With DFT-LDA, we obtain for NiCu<sub>7</sub>In<sub>4</sub> [P-3m1, no. 164] (remark: doubtful: it includes the strain energy of another functional's geometry) a formation enthalpy of 0.06 eV atom⁻¹. Calculations on Ag<sub>2</sub>In [P6<sub>3</sub>/mmc, no. 194] with AM05 yield a formation enthalpy of -0.02 eV atom⁻¹.